Simulation summary

SiH₂Cl₂(ads) → SiH₂Cl(ads) + Cl(ads) on WSi₂(112) (tetragonal, Si termination, Br precoverage 6.4 nm⁻²), 1.24 nm² cell; RPBE//rev-vdW-DF2 (remark: the surface itself rearranges; the layer rearranges into a higher form than its reference, and a lower one may exist; the layer has a lower arrangement that the search missed); E_a,rev (from separately adsorbed products) 1.72 eV
Si₃H₈(a) → SiH₃SiHSiH₃(a) + H(a) on Si-terminated Mo₃Si(110) predosed to a coverage of 8.9 Cl atoms/nm², 1.35 nm² cell; RPBE//rev-vdW-DF2 (remark: the layer rearranges into a higher form than its reference, and a lower one may exist; the saddle has no imaginary mode on a rigid slab; the barrier may be too low, as DFT didn't follow the whole path; the saddle is mainly another motion than the bond's breaking); E_a,rev (from separately adsorbed products) 1.84 eV
SiH₂I₂* dissociation to SiH₂I* and I* on the Co/Si-terminated CoSi(100) surface at a preadsorbed CO coverage of 3.4 nm⁻², 1.17 nm² cell; RPBE//rev-vdW-DF2; E_a,rev (from separately adsorbed products) 0.99 eV; apparent activation barrier, referenced to the gas-phase reactant -0.70 eV; change in apparent activation energy relative to the clean surface, both measured from the gas phase 0.40 eV
surface reaction Al(CH₃)₂Cl(ads) → Al(CH₃)₂(ads) + Cl(ads) on NiAl(110) (Al/Ni termination, Al precoverage 12.8 nm⁻²), 0.94 nm² cell; r²SCAN+rVV10//rev-vdW-DF2 (remark: the same calculation in rev-vdW-DF2 missed its lab check on clean surfaces' barriers; an adsorbed state may be short-lived; the surface itself rearranges; further bonds break past the saddle); E_a,rev (from separately adsorbed products) 0.07 eV
adsorbed SiH₃CH₃ splitting into adsorbed CH₃ and SiH₃ on Ni/Si-terminated NiSi(111) predosed with 0.6 iPr-dad per nm², 1.54 nm² cell, iPr-dad: 1,4-diisopropyl-1,4-diazabutadiene; RPBE//rev-vdW-DF2 (remark: a lower path, on which other bonds change too, may exist); E_a,rev (from separately adsorbed products) 3.04 eV; apparent activation barrier, referenced to the gas-phase reactant 2.11 eV
Cl elimination from adsorbed SiH₂Cl₂ to adsorbed SiH₂Cl on Si-terminated PtSi(011) (lattice axes b < a < c) carrying 5.1 F/nm², 1.58 nm² cell; rev-vdW-DF2 (remark: this method missed its lab check on clean surfaces' barriers; the surface itself rearranges; the layer rearranges into a higher form than its reference, and a lower one may exist); E_a,rev (from separately adsorbed products) 0.85 eV
loss of one H atom from adsorbed SiH₄ to the Rh(111) surface, leaving SiH₃* and H*, at a fluorine precoverage of 11.9 atoms per nm², 1.01 nm² cell; rev-vdW-DF2 (remark: this method missed its lab check on clean surfaces' barriers; an adsorbed state may be short-lived); E_a,rev (from separately adsorbed products) 0.04 eV